DFT results

formula & symmetry & system & theory & remark & work function Φ [eV] & measured \\
\hline
Ni$_2$AgSn & - & (100) surface slab, ~9 Å thick ({0001} of the parent hexagonal lattice), outermost Sn replaced by Ge & r2SCAN meta-GGA & - & 4.64 & - \\
(100) ThPd$_2$Ge$_2$ surface & I4/mmm & 4.3 Å slab & GGA-PBEsol & - & 4.42 & - \\
TaCo4Al5 & P4/mmm & (101) surface, 5.6 Å film & vdW-DF & - & 3.90 & - \\
hcp Ni & P63/mmc & (10-11) surface, 3.7 Å film & vdW-DF2 & - & 4.68 & Ni (phase not stated): work function = 5.15 eV (thermionic) \\
(110) AuAg$_6$Zn$_2$ surface & C2/m & 11.4 Å slab & HSE06 hybrid DFT & - & 4.06 & - \\
Sn$_3$CuO$_4$ & Amm2 & two-dimensional crystal, 2L & DFT-LDA & doubtful & 4.93 & - \\
PdGaAl & I4mm & (100) surface, 6.7 Å film & r2SCAN+D3(BJ)-ATM & - & 4.70 & - \\
(11$\bar{2}$0) Ag$_3$Te surface & P6$_3$/mmc & 9.2 Å slab & HSE06 hybrid DFT & - & 4.72 & - \\
HfZrTi2Se8 & - & S substituting for Se (next to 2 Ti and 1 Zr) in a sheet, 1 in 32 & rev-vdW-DF2 & - & 5.51 & - \\
Ti$_2$PSe$_2$ & R$\bar{3}$m & two-dimensional crystal, layer number N = 1 & r2SCAN+rVV10 & - & 5.44 & - \\
Ca3Zn2Ga & P4/mmm & (110) surface, 10.2 Å film & N12 & - & 2.70 & - \\
UNI & P4/nmm & two-dimensional crystal, 2L & MS1 & doubtful & 4.40 & - \\
MnPdTe$_2$ & R3m & two-dimensional crystal, 3L & DFT-LDA & doubtful & 4.95 & - \\
(11$\bar{2}$0) CoCuSn$_2$ surface & P$\bar{6}$m2 & 10.0 Å slab & HSE12s & doubtful & 4.40 & - \\
(110) Fe$_5$Co$_3$PdNi surface & P4mm & 3.8 Å slab & vdW-DF & - & 4.46 & - \\
(11$\bar{2}$0) MgVN$_2$ surface & R$\bar{3}$m & 7.2 Å slab & GGA-PBEsol & - & 3.59 & - \\
(110) Mn$_5$FeCo$_4$ surface & P4/mmm & 4.0 Å slab & r2SCAN meta-GGA & - & 3.90 & - \\
(100) Sc$_5$Sb$_4$S surface & I4/mmm & 8.1 Å slab & GGA-PBEsol & - & 4.02 & - \\
WReTe4 & P-1 & sheet, 1 layer & rev-vdW-DF2 & - & 4.57 & - \\
(11$\bar{2}$0) ZrNbRuC surface & P$\bar{6}$m2 & 7.8 Å slab & r2SCAN meta-GGA & - & 3.52 & - \\
(0001) hcp tin surface & - & 21.3 Å slab & MS0 & - & 3.94 & Sn (I41/amd): work function = 4.37 eV \\
(11$\bar{2}$0) ordered TaW$_{0.5}$Mo$_{0.5}$C$_2$ surface & P3m1 & 4.4 Å slab & r2SCAN+SOC & - & 4.26 & - \\
Ca2Mg3Au2Ga & Cm & (010) surface, 8.7 Å film & HSE06 hybrid DFT & - & 3.34 & - \\
(100) europium dicarbide surface & I4/mmm & 9.5 Å slab & GGA-PBEsol & - & 3.46 & - \\
WIr & - & (110) film, about 8 Å thick, with Al for the outermost Ir & GGA-PBEsol & - & 4.27 & - \\
Ni4AgAl5 & P4/mmm & (110) surface, 4.1 Å film & BEEF-vdW & - & 4.86 & - \\
(11$\bar{2}$0) W$_2$MoSiC$_4$ surface & P3m1 & 6.2 Å slab & DFT-LDA & doubtful: the cells may differ in a second way, such as a distortion that only some of them made, so their differences needn't come from the stated change & 4.93 & - \\
CaInF$_6$ & - & (001) surface slab, thickness t ≈ 13 Å & GGA-PBEsol & - & 9.62 & - \\
(11$\bar{2}$0) scandium monoselenide surface & P6$_3$/mmc & 3.7 Å slab & GGA-PBEsol & - & 3.81 & - \\
(100) Co$_2$Pt surface & C2/m & 3.9 Å slab & PBEsol+SOC & - & 4.80 & - \\
(10$\bar{1}$1) Mn$_3$Ga$_4$ surface & R$\bar{3}$m & 10.6 Å slab & HISS & - & 4.25 & - \\
(110) ordered Hf$_{1.5}$Zr$_{0.5}$Co surface & Pmc2$_1$ & 11.4 Å slab & HISS & - & 3.41 & - \\